{"formula": "beta-Sn", "sg": "I4₁/amd, No. 141", "case": "+2.4% biaxial strain in the (100) plane", "xc": "r²SCAN", "electrical resistivity at 300 K [micro-ohm cm]": 14.8, "measured": "unstrained Sn (I41/amd): resistivity = 11.4 μΩ cm (average value)"}
{"formula": "tetragonal AlZr₆Ag", "sg": "P4/mmm, No. 123", "case": "on the lattice of MgZr6Al", "xc": "r²SCAN", "electrical resistivity at 300 K [micro-ohm cm]": 92.9}
{"formula": "tetragonal ZnLu₂La", "sg": "P4mm, No. 99", "xc": "PBEsol", "electrical resistivity at 300 K [micro-ohm cm]": 57.7}
{"formula": "Ta3HfC4", "sg": "Pmmm", "xc": "PBEsol", "electrical resistivity at 300 K [micro-ohm cm]": 18.6}
{"formula": "BaSrPd2Zn2", "sg": "P-3m1", "xc": "PBEsol", "electrical resistivity at 300 K [micro-ohm cm]": 16.1}
{"formula": "tetragonal RuPd₂Sc₃", "sg": "P4/mmm, No. 123", "xc": "r²SCAN", "electrical resistivity at 300 K [micro-ohm cm]": 9.7}
{"formula": "tetragonal ZnNiIrNb", "sg": "I-4m2, No. 119", "xc": "r²SCAN", "remark": "doubtful", "electrical resistivity at 300 K [micro-ohm cm]": 40.3}
{"formula": "CaMg2Pt2", "sg": "I4/mmm", "xc": "r²SCAN", "electrical resistivity at 300 K [micro-ohm cm]": 8.1}
{"formula": "trigonal Al₂HfSc₃C₂", "sg": "P3m1, No. 156", "xc": "PBEsol", "remark": "doubtful", "electrical resistivity at 300 K [micro-ohm cm]": 117.4}
{"formula": "rhombohedral GaCuSrBa", "sg": "R3m, No. 160", "xc": "PBEsol", "electrical resistivity at 300 K [micro-ohm cm]": 76.6}
{"formula": "WB", "sg": "I41/amd", "case": "on the lattice of VB", "xc": "PBEsol", "electrical resistivity at 300 K [micro-ohm cm]": 8.2, "measured": "unstrained WB (β, Cmcm): resistivity = 86 μΩ cm"}
{"formula": "tetragonal AgTiZr", "sg": "P4/mmm, No. 123", "xc": "r²SCAN", "electrical resistivity at 300 K [micro-ohm cm]": 35.3}
{"formula": "cubic Mo₂TiNb", "sg": "F-43m, No. 216", "case": "on the lattice of NbWMo2", "xc": "r²SCAN", "electrical resistivity at 300 K [micro-ohm cm]": 13.4}
{"formula": "trigonal Al₅Ag", "sg": "P-3m1, No. 164", "xc": "r²SCAN", "electrical resistivity at 300 K [micro-ohm cm]": 5.7}
{"formula": "tetragonal ZnNiIrTa", "sg": "I-4m2, No. 119", "xc": "PBEsol", "remark": "doubtful", "electrical resistivity at 300 K [micro-ohm cm]": 43.0}
{"formula": "tetragonal GaCdPt₂", "sg": "P4/mmm, No. 123", "xc": "PBEsol", "electrical resistivity at 300 K [micro-ohm cm]": 6.5}
{"formula": "hexagonal TiZrGe", "sg": "P-62m, No. 189", "xc": "PBEsol", "electrical resistivity at 300 K [micro-ohm cm]": 36.9}
{"formula": "orthorhombic GaRuAl", "sg": "Pmmm, No. 47", "xc": "PBEsol", "electrical resistivity at 300 K [micro-ohm cm]": 8.4}
{"formula": "ZrAgGa", "sg": "I4mm", "xc": "r²SCAN", "electrical resistivity at 300 K [micro-ohm cm]": 16.9}
{"formula": "inverse perovskite InLu₃N", "xc": "PBEsol", "electrical resistivity at 300 K [micro-ohm cm]": 20.7}
{"formula": "Y4AgAl3", "sg": "Pmmm", "xc": "PBEsol", "electrical resistivity at 300 K [micro-ohm cm]": 61.0}
{"formula": "hexagonal TiHfB₄", "sg": "P6/mmm, No. 191", "case": "2 + 2 superlattice", "xc": "r²SCAN", "electrical resistivity at 300 K [micro-ohm cm]": 6.5}
{"formula": "rhombohedral PdMg₃Ca₂", "sg": "R-3m, No. 166", "xc": "r²SCAN", "electrical resistivity at 300 K [micro-ohm cm]": 13.7}
{"formula": "cubic MoW₃", "sg": "Fm-3m, No. 225", "xc": "r²SCAN", "electrical resistivity at 300 K [micro-ohm cm]": 5.9}
{"formula": "orthorhombic AlGa₂CuIr₂Ti₃", "sg": "Amm2, No. 38", "xc": "PBEsol", "remark": "doubtful", "electrical resistivity at 300 K [micro-ohm cm]": 111.1}
{"formula": "monoclinic MoTa", "sg": "C2/m, No. 12", "xc": "r²SCAN", "electrical resistivity at 300 K [micro-ohm cm]": 8.4}
{"formula": "hexagonal MoTa₅N₆", "sg": "P-6, No. 174", "xc": "PBEsol", "electrical resistivity at 300 K [micro-ohm cm]": 59.2}
{"formula": "MgGa3", "sg": "I4/mmm", "xc": "PBEsol", "electrical resistivity at 300 K [micro-ohm cm]": 9.9}
{"formula": "SrPd7", "sg": "Fm-3m", "xc": "r²SCAN", "electrical resistivity at 300 K [micro-ohm cm]": 21.7}
{"formula": "rhombohedral AlTa₂C", "sg": "R3m, No. 160", "case": "on the lattice of V2AlC", "xc": "PBEsol", "electrical resistivity at 300 K [micro-ohm cm]": 7.2, "measured": "unstrained AlTa2C (P63/mmc): resistivity = 25.6 μΩ cm (ceramic)"}
{"formula": "TiMo2NbC2", "sg": "Pm", "xc": "r²SCAN", "electrical resistivity at 300 K [micro-ohm cm]": 27.9}
{"formula": "orthorhombic ZrHf₃", "sg": "Pmm2, No. 25", "xc": "r²SCAN", "electrical resistivity at 300 K [micro-ohm cm]": 32.6}